We ran MGGAC on Ti6O [P-31m] (uniaxially strained by +2% along [0001]) and found that its electronic DOS in a window of about ±0.2 eV centered on the Fermi energy is 0.656 states/eV per atom. When PtSn4 [Ccce] (+0.75% shear strain between [010] and [001]) is calculated with GGA-PBEsol, the electronic DOS in a window of about ±0.2 eV centered on the Fermi energy is 0.315 states/eV per atom, the strain energy is 0.092 meV atom⁻¹ and the τ_shear is 0.140 GPa.